Calculations on an O atom (neighbours Zn at 1.96 Å (which has 5 O), Zn at 1.99 Å (4 O), Zn at 2.00 Å (4 O), In at 2.21 Å (6 O)) in a-InGaZnO4 obtained at a quenching rate of 3 K ps⁻¹ (non-defective cell, melt-quench realization 6) with LAK ΔSCF on r²SCAN geometries (remark: not checked against measurements; a learned potential made the glass) yield an O 1s BE shift vs. mean O BE of the defect-free film of -0.41 eV.

With r²SCAN+rVV10, we obtain for wurtzite AlN co-doped with Mg (8.33% of cation sites) and Zr (8.33% of cation sites) ((0001) film with ε_xx = ε_yy = -2% in the film plane, one Al40Mg4Zr4N48 SQS supercell, all dipoles reversed together via the layered hexagonal structure) (remark: this method missed its lab check; real films switch at far lower fields) an intrinsic E_c from the steepest slope of the path (forward) of 38.2 MV/cm and an ideal coercive field from the steepest point of the switching energy profile, backward of 37.8 MV/cm.

With HSE06 ΔSCF on r²SCAN+rVV10 geometries, we obtain for a Cl atom (in Cl2Sb; bonded to Sb; one of 2 alike) of the adsorbed product of the step O-H* + SbCl3 → O-SbCl2* + HCl on α-cristobalite SiO2 (101) with silanol number α_OH = 4.9 nm⁻² (single silanols) (at a coverage of 0.61/nm²) (remark: its lab check passed, but had no case like this; the product may have lower forms; less sure, as electrons probably drifted into a level that the hole pulls down) a binding energy E_b of the chlorine 2p3/2 level with respect to the vacuum level of the surface without adsorbates (calibrated to one measured line) of 204.59 eV.

Calculations on a surface Al atom (bonded to 6 Al, and to N of the adsorbate; 0.5 Å above the adsorbate-free surface's top heavy atom) beside intact adsorbed SiH3(NMe2) on adsorbate-free Al(111) (at a coverage of 0.91/nm²) with PBEsol ΔSCF on r²SCAN+rVV10 geometries (remark: its lab check passed, but had no case like this) yield an Al 2p3/2 core-level binding energy relative to E_F (calibrated against one experimental peak) of 73.12 eV and an Al 2p3/2 core-level shift with respect to the substrate line of 0.47 eV.